Simulation summary

slab model of the tetragonal HfO2 (110) surface (P42/nmc, free-standing, 6 cation layers), reference cell for hkl: 3.6 × 3.6 × 5.2 Å, adsorbate loading per face: 2 H2O per 26 Å² by HSE06 on r2SCAN+rVV10 geometries (remark: not checked against measurements; it may have no barrier to the lower form; sensitive to the arrangement of H; only metastable) → absolute electrostatic potential energy difference between the vacuum regions on either side of the slab 0.00 eV
a free-standing (001) film of 6 cation layers cut from monoclinic (P21/c) ZrO2, with 1 × (O replaced by NH) on each face per 27 Å² cell by PBEsol on r2SCAN+rVV10 geometries (remark: not checked against measurements; sensitive to the arrangement of H) → absolute electrostatic potential energy difference between the vacuum regions on either side of the slab 0.00 eV